optB86b-vdW gives AlCo4Nb in F-43m an average DOS within approximately ±0.4 eV of the Fermi level of 1.351 states/eV per atom, an electron spin polarization in an energy window around E_F of -5.64 % and a highest spin magnetic moment among all atomic sites of 0.107 μB.
vdW-DF3-opt2 gives a neutral Sc vacancy (8-fold site) in Sc4NiCu3 in P4/mmm (32-atom cell) an average DOS within approximately ±0.4 eV of the Fermi level of 0.789 states/eV per atom.
optB86b-vdW predicts that IrGa2 in P-62m has an average DOS within approximately ±0.4 eV of the Fermi level of 0.325 states/eV per atom.
r2SCAN gives Pt8Co in I4/mmm an average DOS within approximately ±0.4 eV of the Fermi level of 0.989 states/eV per atom, an electron spin polarization in an energy window around E_F of -13.40 % and a highest spin magnetic moment among all atomic sites of 2.299 μB.
r2SCAN+SOC gives orthorhombic CuSrO2 an average DOS within approximately ±0.4 eV of the Fermi level of 0.177 states/eV per atom.
r2SCAN gives a substitutional Ga impurity at the Si site (6-fold site) in Ni12Zr2Si7 in P-3 (1/14 substitution) (remark: doubtful: the average over energy may be far from the value at the Fermi level itself, and can even change the other way) an average DOS within approximately ±0.4 eV of the Fermi level of 0.498 states/eV per atom.
LDA predicts that W substituting for Sn in IrSn in P-3m1 (1 in 18) has an average DOS within approximately ±0.4 eV of the Fermi level of 0.425 states/eV per atom.
optPBE-vdW gives SnIr2Sc3 in P4/mmm an average DOS within approximately ±0.4 eV of the Fermi level of 0.502 states/eV per atom.
PBEsol gives AuCuEuGe2 in F222 an average DOS within approximately ±0.4 eV of the Fermi level of 1.585 states/eV per atom, an electron spin polarization in an energy window around E_F of 81.01 %, a highest spin magnetic moment among all atomic sites of 6.474 μB and an excess enthalpy over a mechanical mixture of I4/mmm EuCu2Ge2 and I4/mmm EuAu2Ge2 of 7.640 meV atom⁻¹.
LDA gives CuPdCa2P2 in P-6m2 (remark: doubtful) an average DOS within approximately ±0.4 eV of the Fermi level of 0.284 states/eV per atom.
rVV10 predicts that a neutral Se-site vacancy (site 3 of 3) in PtTaSSe3 in P3m1 (periodic cell with 24 atoms) has an average DOS within approximately ±0.4 eV of the Fermi level of 0.464 states/eV per atom.
r2SCAN gives Ir7Co in Fm-3m an average DOS within approximately ±0.4 eV of the Fermi level of 0.848 states/eV per atom, an electron spin polarization in an energy window around E_F of -5.32 % and a highest spin magnetic moment among all atomic sites of 2.269 μB.
rMS-RPBEl predicts that a neutral Hf-site vacancy in AgPt6Hf in P4/mmm (periodic cell with 32 atoms) has an average DOS within approximately ±0.4 eV of the Fermi level of 0.853 states/eV per atom.
HSE03 predicts that a substitutional Au impurity at the Mg site in Sn2Mg in P-62m (1/12 substitution) has an average DOS within approximately ±0.4 eV of the Fermi level of 0.451 states/eV per atom.
r2SCAN predicts that a substitutional Cd impurity at the In site in InTa3 in Pm-3n (1/8 substitution) has an average DOS within approximately ±0.4 eV of the Fermi level of 1.166 states/eV per atom.
r2SCAN predicts that CuIr2Sc3 in P2/m has an average DOS within approximately ±0.4 eV of the Fermi level of 0.490 states/eV per atom.
optB88-vdW predicts that a neutral As-on-Rh antisite (4-fold site) in SrRh6SbAs3 in P-6m2 (33-atom cell) has an average DOS within approximately ±0.4 eV of the Fermi level of 0.524 states/eV per atom.
PBEsol gives a neutral Pt-site vacancy (site 4 of 5) in Al3Pt12Nb in P4/mmm (periodic cell with 32 atoms) an average DOS within approximately ±0.4 eV of the Fermi level of 0.445 states/eV per atom.
TASK gives ZnAg2GeTe4 in I-42m an average DOS within approximately ±0.4 eV of the Fermi level of 0.073 states/eV per atom.
LDA gives a neutral Ca vacancy (next to 3 Au and 4 Pt) in Ca2PtAu in Amm2 (24-atom cell) an average DOS within approximately ±0.4 eV of the Fermi level of 0.337 states/eV per atom.
r2SCAN gives Sn2Ti4CP in P-3m1 an average DOS within approximately ±0.4 eV of the Fermi level of 0.576 states/eV per atom.
r2SCAN gives Cu substituting for Ru in RuRhNi2Al4 in P4/mmm (1 in 4) an average DOS within approximately ±0.4 eV of the Fermi level of 0.415 states/eV per atom.
PBEsol gives Mn substituting for Cu in NbMo4Pt2Cu in P-4m2 (1 in 4) an average DOS within approximately ±0.4 eV of the Fermi level of 0.819 states/eV per atom, an electron spin polarization in an energy window around E_F of -1.10 %, a M_tot per cell of 2.332 μB and a highest spin magnetic moment among all atomic sites of 2.215 μB.
GFN1-xTB (tight binding) predicts that the neutral S self-interstitial in MoWNbS6 in P3m1 (periodic cell with 36 atoms) (remark: doubtful: it relaxed to a cell whose proportions differ from the given one's by over 8%) has an average DOS within approximately ±0.4 eV of the Fermi level of 0.418 states/eV per atom.
PBEsol predicts that a neutral V vacancy in NbVFe2 in P4/mmm (32-atom cell) (remark: doubtful: it relaxed to a cell whose proportions differ from the given one's by over 8%) has an average DOS within approximately ±0.4 eV of the Fermi level of 1.110 states/eV per atom, an electron spin polarization in an energy window around E_F of -9.12 %, a M_tot per cell of 4.284 μB and a highest spin magnetic moment among all atomic sites of 0.355 μB.
r2SCAN+rVV10 predicts that a substitutional Ga impurity at the Ge site (site 2 of 3) in AlCu3Ca2Ge4 in P-4m2 (25% Ga-doped) has an average DOS within approximately ±0.4 eV of the Fermi level of 0.280 states/eV per atom.
vdW-DF-cx predicts that AgPt4 in C2/m has an average DOS within approximately ±0.4 eV of the Fermi level of 1.212 states/eV per atom.
PBEsol gives ZnAuZr2 in I4/mmm an average DOS within approximately ±0.4 eV of the Fermi level of 0.912 states/eV per atom.
r2SCAN predicts that V8Au2AlSiB4 in Imm2 has an average DOS within approximately ±0.4 eV of the Fermi level of 0.494 states/eV per atom and an excess enthalpy over a mechanical mixture of P-6m2 V4AuAlB2 and P-6m2 V4AuSiB2 of -2.769 meV atom⁻¹.
PBEsol gives a neutral Rh vacancy (site 3 of 3) in RuRh2Ga3 in P-3m1 (36-atom cell) an average DOS within approximately ±0.4 eV of the Fermi level of 0.327 states/eV per atom.
PBEsol predicts that Hf2Ti2MoIr3 in F222 has an average DOS within approximately ±0.4 eV of the Fermi level of 0.541 states/eV per atom and an excess enthalpy over a mechanical mixture of I4/mmm Ti4MoIr3 and I4/mmm Hf4MoIr3 of 34.11 meV atom⁻¹.
PBEsol predicts that GaCo2Y2 in C2/m has an average DOS within approximately ±0.4 eV of the Fermi level of 1.036 states/eV per atom, an electron spin polarization in an energy window around E_F of -7.21 % and a highest spin magnetic moment among all atomic sites of 0.258 μB.